First-principles data

Q: What does r²SCAN give for tetragonal potassium tetrafluoroiodate (KIF4) [I4/mcm, tetragonal]?
A: The ab-plane effective electron mass is 1.0 m_0 and the electron effective mass along the c axis is 1.1 m_0.

Task: estimate the r2SCAN+rVV10 result for triclinic InPSe2S2 [P1, triclinic].
Answer: me* (20° from c*) 0.74 m_0, electron mass 7° off the a-axis 1.3 m_0 and effective mass of electrons at an angle of 18° to the crystallographic b axis 1.5 m_0

Q: What does r2SCAN+rVV10 give for monoclinic YIn2PuSe4 [P2/m, monoclinic]?
A: The electron effective mass along b is 8.5 m_0 and the electron effective mass along the c axis is 40 m_0.

Q: What does r2SCAN+rVV10 give for orthorhombic NaMnPaSe4 [Imma, orthorhombic]?
A: The electron effective mass along b is 5.2 m_0 and the effective electron mass in the a direction is 38 m_0.

Task: estimate the r2SCAN+rVV10 result for monoclinic SnGeSe3 [P21/c, monoclinic].
Answer: electron effective mass along b 0.52 m_0, effective electron mass at 2° to the [10−1] direction 0.60 m_0 and electron effective mass along [101] 0.70 m_0

Q: What does r2SCAN+rVV10 give for orthorhombic indium monosulfide (InS) [Immm, orthorhombic]?
A: The effective electron mass in the a direction is 0.25 m_0, the electron effective mass along the c axis is 0.25 m_0 and the electron effective mass along b is 0.58 m_0.
Experiment gives InS (orthorhombic, Pnnm) an electron mass of 0.4 m_e.

Task: estimate the r2SCAN+U result for Ca2MnO4 [Pbam].
Answer: electron effective mass along the c axis 0.94 m_0, effective electron mass in the a direction 1.7 m_0 and electron effective mass along b 22 m_0

Q: What does r²SCAN give for monoclinic Na3Al(PO4)2 [C2/m, monoclinic]?
A: The effective electron mass at 8° to the [10−1] direction is 0.47 m_0 and the electron effective mass perpendicular to that direction is 0.51 m_0.

Task: estimate the r²SCAN result for tetragonal ScGeSbO6 [P42nm, tetragonal].
Answer: ab-plane effective electron mass 0.39 m_0 and electron effective mass along the c axis 0.37 m_0

Task: estimate the r2SCAN+rVV10 result for monoclinic Tl3YNp2Te6 [C2/m, monoclinic].
Answer: effective electron mass in the a direction 0.41 m_0, electron effective mass along b 0.69 m_0 and out-of-plane (⊥ ab) electron effective mass m* 3.2 m_0

Task: estimate the r²SCAN result for K4U5O15(TeO3)2 [P-1].
Answer: effective mass of electrons at an angle of 3° to the crystallographic b axis 24 m_0

Task: estimate the r2SCAN+rVV10 result for PmInSnBr6 [P-31c].
Answer: ab-plane effective electron mass 2.5 m_0 and electron effective mass along the c axis 1.3 m_0